Calculated properties

Ga2Al3P4As (space group Imm2)
functional: DFT-PBEsol
remark: without LO-TO splitting
top zone-centre optical mode: 456 cm⁻¹

monoclinic Ba3Mn3Zn3Se8S (space group C2/m), near configuration
functional: PBE0
remark: not the ground state; doubtful: it includes the strain energy of another functional's geometry
pair interaction energy E_int (negative values indicate attraction): -0.016 eV

FrAsTeO6 (space group P312), neutral Li interstitial, 27-atom cell
functional: DFT-r2SCAN
remark: doubtful: the cell's symmetry or starting geometry may have kept it from a lower structure
largest host-atom relaxation distance: 0.355 angstrom

CsCl-type LuCd (space group Pm-3m), (110) slab, 10.2 Å slab
functional: DFT-HSE06
workfunction: 3.9 eV

monoclinic TaNb2W8 (space group C2/m), (001) slab, 20.6 Å slab
functional: DFT (LDA)
remark: doubtful: it includes the strain energy of another functional's geometry
surface energy γ: 3.8 J/m^2

cubic CrAl12 (space group Im-3), (001) slab, 3.7 Å slab
functional: DFT-HSE06
remark: doubtful: it includes the strain energy of another functional's geometry
surface energy γ: 1.0 J/m^2

Mg2CdZnTe4 (space group Pmm2), neutral Te vacancy (next to 2 Cd and 2 Mg), 32-atom cell
functional: DFT-HSE06
mean outward displacement of first-shell atoms from the defect site: -0.207 angstrom
largest host-atom relaxation distance: 0.850 angstrom

trigonal TaSn3SSe7 (space group P3m1), substitutional Nb impurity at the Ta site, 1 out of 4
functional: HSE06+D3(BJ)
electronic density of states near the Fermi level (within about 0.4 eV): 0.145 states/eV per atom

monoclinic Fe2Ni5 (space group C2/m), (100) slab, 10.0 Å slab
functional: MACE-MPA-0 (machine-learned potential)
surface energy γ: 2.4 J/m^2

HfBr2I2 (space group P2/c)
functional: DSH
theoretical largest energy gap near the Fermi level: 4.269 eV
theoretical highest occupied to lowest unoccupied eigenvalue gap: 4.269 eV

trigonal Ru4IrCo5 (space group P3m1)
functional: PBEsol+DMFT
largest paramagnetic-state d-shell local moment at long times: 0.881 Bohr magnetons
largest instantaneous d-shell moment m_inst: 1.657 Bohr magnetons

monoclinic AgZnGaSe3 (space group Cm)
functional: DFT-PBEsol
electronic density of states near the Fermi level (within about 0.4 eV): 0.054 states/eV per atom

CdZn7O8 (space group P3m1), neutral Zn vacancy (site 3 of 7), 48-atom cell, from the pure elements
functional: DFT (LDA)
remark: doubtful: it includes the strain energy of another functional's geometry
ΔEf: 6.5 eV

monoclinic SrVSi2O7 (space group P21/m), substitutional In impurity at the vanadium site, 1 out of 4
functional: DFT-PBEsol
remark: doubtful: it relaxed to a cell whose proportions differ from the given one's by over 8%
net spin magnetisation per cell: 2 Bohr magnetons
largest single-site spin moment (m_max): 0.511 Bohr magnetons

hexagonal Ba3MnN3 (space group P63/m), (0001) slab, 10.9 Å slab
functional: DFT-HSE06
theoretical bandgap: 0.0 eV

tetragonal NaAlSe2 (space group I-42d), (110) slab, 9.4 Å slab
functional: PBEsol+D3
conduction band minimum below the vacuum level: 2.7 eV